Simulation summary

r2SCAN+rVV10 run on free-standing (100) slab of nonpolar orthorhombic (Pbcn) HfO₂ with 6 cation layers, hkl for a 4.9 × 5.7 × 5.2 Å cell, ε_biax = +1.5%, bare (remark: not checked against measurements) finished: mean bond length in cation layer 1 (counted from the surface, mean of both faces) = 2.009 Å, mean bond length in cation layer 2 (counted from the surface, mean of both faces) = 2.084 Å, mean bond length in cation layer 3 (counted from the surface, mean of both faces) = 2.086 Å